We ran r2SCAN+rVV10 on the (110) surface of As1 B4 P3 (space group Pmn21, #31) and found that its E_surf is 1.80 J m-2.